[HSE06] CuAgCd4Ga2Se8 in Pm: mixing energy relative to AgCd2GaSe4 and CuCd2GaSe4 in the Pmn21 structure = 3.022 meV per atom